DFT results

HSE06 run on tetragonal La2GeWO8 (I-4) finished: calculated minimum direct band gap = 4.81 eV, bandgap calculated with spin–orbit coupling (SOC) = 4.62 eV, calculated smallest same-k valence-to-conduction gap with SOC = 4.79 eV